| Crystal | Symmetry | Method | Result |
|---|---|---|---|
| orthorhombic AlCrO2Cl2 | Pmm2, no. 25 | r2SCAN+U+rVV10 | Al 3p orbital occupancy per atom 0.7; VBM-referenced center of mass of the occupied Al 3p partial DOS -4.83 eV; Cr 3d orbital occupancy per atom 4.2; VBM-referenced center of mass of the occupied Cr 3d partial DOS -2.64 eV; O 2p orbital occupancy per atom 5.1; VBM-referenced center of mass of the occupied O 2p partial DOS -4.34 eV |
| Ni3RuSi2 | Pmc21 | r2SCAN | Ni 3d orbital occupancy per atom 8.9; centroid of the occupied Ni 3d PDOS (EF = 0) -2.17 eV; Ru 4d orbital occupancy per atom 7.5; centroid of the occupied Ru 4d PDOS (EF = 0) -2.81 eV; Si 3p orbital occupancy per atom 2.9; centroid of the occupied Si 3p PDOS (EF = 0) -4.61 eV |
| rhombohedral PtBi2S | R-3m, no. 166 | r2SCAN | S 3p orbital occupancy per atom 4.6; centroid of the occupied S 3p PDOS (EF = 0) -3.19 eV |
| rhombohedral Ba2PrNbO6 | R-3, no. 148 | r2SCAN | Ba 5p orbital occupancy per atom 5.9; VBM-referenced center of mass of the occupied Ba 5p partial DOS -10.66 eV; Pr 5d orbital occupancy per atom 1.4; VBM-referenced center of mass of the occupied Pr 5d partial DOS -2.13 eV; Nb 4d orbital occupancy per atom 2.5; VBM-referenced center of mass of the occupied Nb 4d partial DOS -2.97 eV |
| monoclinic InGa8Al2 | C2/m, no. 12 | r2SCAN | Ga 4p orbital occupancy per atom 1.9; centroid of the occupied Ga 4p PDOS (EF = 0) -3.91 eV; Al 3p orbital occupancy per atom 1.9; centroid of the occupied Al 3p PDOS (EF = 0) -4.23 eV |
| tetragonal SrIrAgGe | P4/nmm, no. 129 | r2SCAN | Ge 4p orbital occupancy per atom 3.2; centroid of the occupied Ge 4p PDOS (EF = 0) -3.58 eV |
| Sc4Rh2PtGa | R-3m | r2SCAN | Sc 3d orbital occupancy per atom 1.8; centroid of the occupied Sc 3d PDOS (EF = 0) -2.55 eV; Rh 4d orbital occupancy per atom 8.4; centroid of the occupied Rh 4d PDOS (EF = 0) -2.69 eV; Pt 5d orbital occupancy per atom 8.9; centroid of the occupied Pt 5d PDOS (EF = 0) -4.10 eV |
| hexagonal LaIr4Ga6 | P-6m2, no. 187 | r2SCAN | La 5d orbital occupancy per atom 2.1; centroid of the occupied La 5d PDOS (EF = 0) -2.84 eV; La 4f orbital occupancy per atom 0.2; centroid of the occupied La 4f PDOS (EF = 0) -1.70 eV; Ir 5d orbital occupancy per atom 8.1; centroid of the occupied Ir 5d PDOS (EF = 0) -2.73 eV |
| thiospinel CuFeRh4S8 | - | r2SCAN | Cu 3d orbital occupancy per atom 9.7; VBM-referenced center of mass of the occupied Cu 3d partial DOS -2.10 eV; Fe 3d orbital occupancy per atom 6.3; VBM-referenced center of mass of the occupied Fe 3d partial DOS -3.81 eV; Rh 4d orbital occupancy per atom 7.8; VBM-referenced center of mass of the occupied Rh 4d partial DOS -2.70 eV |
| orthorhombic La2Ru3Si5 | Ibam, no. 72 | r2SCAN | La 5d orbital occupancy per atom 2.3; centroid of the occupied La 5d PDOS (EF = 0) -2.83 eV; La 4f orbital occupancy per atom 0.2; centroid of the occupied La 4f PDOS (EF = 0) -1.96 eV; Ru 4d orbital occupancy per atom 7.5; centroid of the occupied Ru 4d PDOS (EF = 0) -2.45 eV |
| cubic ZrMnRuRh | F-43m, no. 216 | r2SCAN | Rh 4d orbital occupancy per atom 8.4; centroid of the occupied Rh 4d PDOS (EF = 0) -2.82 eV |
| CsBaInF6 | Imma | r2SCAN | In 5p orbital occupancy per atom 0.5; VBM-referenced center of mass of the occupied In 5p partial DOS -2.99 eV; F 2p orbital occupancy per atom 5.7; VBM-referenced center of mass of the occupied F 2p partial DOS -1.55 eV |
| trigonal KNaMoBr6 | P-31c, no. 163 | r2SCAN+U+rVV10 | K 3p orbital occupancy per atom 6.0; VBM-referenced center of mass of the occupied K 3p partial DOS -12.04 eV; Mo 4d orbital occupancy per atom 4.5; VBM-referenced center of mass of the occupied Mo 4d partial DOS -3.00 eV; Br 4p orbital occupancy per atom 5.4; VBM-referenced center of mass of the occupied Br 4p partial DOS -1.54 eV |
| monoclinic Sc3AsOS | P21/m, no. 11 | r2SCAN | Sc 3d orbital occupancy per atom 1.7; centroid of the occupied Sc 3d PDOS (EF = 0) -3.48 eV; As 4s orbital occupancy per atom 1.6; centroid of the occupied As 4s PDOS (EF = 0) -11.69 eV; As 4p orbital occupancy per atom 4.1; centroid of the occupied As 4p PDOS (EF = 0) -3.47 eV |
| monoclinic Rb3CuO2 | P21/c, no. 14 | r2SCAN | Rb 4p orbital occupancy per atom 5.9; VBM-referenced center of mass of the occupied Rb 4p partial DOS -11.59 eV; Cu 3d orbital occupancy per atom 9.5; VBM-referenced center of mass of the occupied Cu 3d partial DOS -1.72 eV; O 2p orbital occupancy per atom 5.3; VBM-referenced center of mass of the occupied O 2p partial DOS -2.11 eV |
| tetragonal PtCrHfO6 | P42nm, no. 102 | r2SCAN | O 2p orbital occupancy per atom 4.9; VBM-referenced center of mass of the occupied O 2p partial DOS -3.88 eV |